Simulation summary

r²SCAN+U predicts that MgCrP$_{2}$O$_{7}$ in P2 has a crystallographic density D$_{x}$ of 2.82 g/cm^3 and an energy above the convex hull of competing phases of 131 meV atom⁻¹.
r2SCAN predicts that O3-NaScO2 in R-3m has a crystallographic density D$_{x}$ of 3.56 g/cm^3, an energy above the convex hull of competing phases of -195 meV atom⁻¹ and an E$_{coh}$ of 5.81 eV atom⁻¹.
r2SCAN predicts that PaIr$_{2}$Ga in P6$_{3}$/mmc has a crystallographic density D$_{x}$ of 15.70 g/cm^3, an energy above the convex hull of competing phases of 31 meV atom⁻¹, an E$_{coh}$ of 6.69 eV atom⁻¹ and a D(E$_{F}$) of 0.54 per eV per atom.
r²SCAN+rVV10 predicts that Bi$_{2}$InTe$_{3}$Cl$_{3}$ in P31m has a crystallographic density D$_{x}$ of 5.93 g/cm^3, an energy above the convex hull of competing phases of 19 meV atom⁻¹ and an E$_{coh}$ of 2.91 eV atom⁻¹.
PBE gives LaCoGe in P4/nmm a crystallographic density D$_{x}$ of 7.18 g/cm^3, an energy above the convex hull of competing phases of -27 meV atom⁻¹, an E$_{coh}$ of 4.93 eV atom⁻¹ and a D(E$_{F}$) of 0.53 per eV per atom.
r2SCAN predicts that NaPdZr2F11 in C2/m has a crystallographic density D$_{x}$ of 3.84 g/cm^3, an energy above the convex hull of competing phases of 12 meV atom⁻¹ and an E$_{coh}$ of 5.14 eV atom⁻¹.
r2SCAN gives Na2AuSbS4 in I-42m a crystallographic density D$_{x}$ of 3.88 g/cm^3.
r2SCAN predicts that MoAl$_{5}$ in R$\bar{3}$c has a crystallographic density D$_{x}$ of 4.22 g/cm^3, an energy above the convex hull of competing phases of 8 meV atom⁻¹, an E$_{coh}$ of 4.19 eV atom⁻¹ and a D(E$_{F}$) of 0.23 per eV per atom. Measurements on MoAl5 (phase not stated) find a density of 3.981 g/cm³ (X-ray).
r²SCAN+D4 gives CONCl in P2$_{1}$ a crystallographic density D$_{x}$ of 1.83 g/cm^3 and an energy above the convex hull of competing phases of 516 meV atom⁻¹.
r²SCAN+U gives Ag$_{2}$Mn$_{3}$O$_{8}$ in R3m a crystallographic density D$_{x}$ of 5.40 g/cm^3, an energy above the convex hull of competing phases of 82 meV atom⁻¹ and a D(E$_{F}$) of 0.04 per eV per atom.
r2SCAN predicts that Ba$_{2}$CuPdO$_{4}$ in Imma has a crystallographic density D$_{x}$ of 5.49 g/cm^3, an energy above the convex hull of competing phases of 63 meV atom⁻¹ and an E$_{coh}$ of 4.70 eV atom⁻¹.
r2SCAN gives Na$_{2}$Ni$_{3}$MnO$_{8}$ in C2/m a crystallographic density D$_{x}$ of 4.31 g/cm^3, an energy above the convex hull of competing phases of 7 meV atom⁻¹ and an E$_{coh}$ of 4.49 eV atom⁻¹.
r2SCAN gives HfNbN2 in R-3m a crystallographic density D$_{x}$ of 11.10 g/cm^3, an energy above the convex hull of competing phases of 100 meV atom⁻¹, an E$_{coh}$ of 7.12 eV atom⁻¹ and a D(E$_{F}$) of 0.32 per eV per atom.
r2SCAN gives NaCuV$_{2}$O$_{6}$ in R3 a crystallographic density D$_{x}$ of 4.53 g/cm^3, an energy above the convex hull of competing phases of 37 meV atom⁻¹ and an E$_{coh}$ of 5.31 eV atom⁻¹.
PBE gives LiMgAuGe in F$\bar{4}$3m a crystallographic density D$_{x}$ of 7.42 g/cm^3, an energy above the convex hull of competing phases of 76 meV atom⁻¹, an E$_{coh}$ of 2.84 eV atom⁻¹ and a D(E$_{F}$) of 0.171 per eV per atom.
r2SCAN predicts that NH$_{4}$P in P2$_{1}$/c has a crystallographic density D$_{x}$ of 1.24 g/cm^3, an energy above the convex hull of competing phases of 84 meV atom⁻¹ and an E$_{coh}$ of 3.07 eV atom⁻¹.